Simulation summary

Within B3LYP-D4/C-PCM, the second intermediate in the aqueous oxidation of the Ge-Ge bond of GeH(GeH3)(OH)-GeH3 (a cluster model of germanium) by H2O2 with HCl (3 further explicit waters, etchant at 1 mol/L, its parts already together, multistep oxidation; at this point: adduct) is found to have a distance between the central Ge and the leaving Ge of 2.442 Å.
Within B3LYP-D4/C-PCM, the third transition state in the aqueous cleavage of the Ge-Ge bond of Ge(GeH3)2(OH)-GeH3 (a cluster model of germanium) by water (helped by NH3) (3 further explicit waters, etchant at 1 mol/L, associative path; at this point: H transfer) is found to have a distance between the central Ge and the leaving Ge of 4.200 Å and an imaginary-mode frequency ν$_i$ (magnitude) of 1392 cm⁻¹.
the second intermediate in the aqueous cleavage of the Ge-Ge bond of Ge(GeH3)(OH)2-GeH3 (a cluster model of germanium) by OH⁻ (4 further explicit waters, etchant at 1 mol/L, associative path; at this point: with the bond broken and a new group on the center) was studied in B3LYP-D4/C-PCM, where its distance between the central Ge and the leaving Ge equals 4.211 Å.
the third transition state in the aqueous cleavage of the Ge-Ge bond of Ge(GeH3)(OH)2-GeH3 (a cluster model of germanium) by OH⁻ (no further explicit waters, etchant at 1 mol/L, associative path; at this point: H transfer) was studied in B3LYP-D4/C-PCM, where its distance between the central Ge and the leaving Ge equals 4.097 Å and its imaginary-mode frequency ν$_i$ (magnitude) equals 1319 cm⁻¹.
Within B3LYP-D4/C-PCM, the second intermediate in the aqueous cleavage of the Ge-Ge bond of Ge(OH)2F-GeH3 (a cluster model of germanium) by HF (3 further explicit waters, etchant at 1 mol/L, associative path; at this point: with the bond broken and a new group on the center) is found to have a distance between the central Ge and the leaving Ge of 4.286 Å.
the first intermediate in the aqueous cleavage of the Ge-Ge bond of Ge(GeH3)(OH)2-GeH3 (a cluster model of germanium) by HF2⁻ (no further explicit waters, etchant at 1 mol/L, associative path; at this point: adduct) was studied in B3LYP-D4/C-PCM, where its distance between the central Ge and the leaving Ge equals 2.442 Å, its Ge–F distance to the incoming group equals 1.979 Å and its angle between the newly formed bond and the leaving-group bond equals 89 degrees.
Within B3LYP-D4/C-PCM, the second transition state in the aqueous oxidation of the Ge-Ge bond of Ge(OGeH3)2(GeH3)-GeH3 (a cluster model of germanium under its native oxide) by HO2⁻ (3 further explicit waters, etchant at 1 mol/L, multistep oxidation; at this point: Ge-O forms, Ge-Ge breaks and O-O breaks) is found to have a distance between the central Ge and the leaving Ge of 2.630 Å and an imaginary-mode frequency ν$_i$ (magnitude) of 492 cm⁻¹.
the intermediate in the aqueous cleavage of the Ge-Ge bond of Ge(GeH3)2(OH)-GeH3 (a cluster model of germanium) by OH⁻ with N(CH3)4⁺ (3 further explicit waters, etchant at 1 mol/L, its parts already together, direct path with no adduct; at this point: with the bond broken and a new group on the center) was studied in B3LYP-D4/C-PCM, where its distance between the central Ge and the leaving Ge equals 4.367 Å.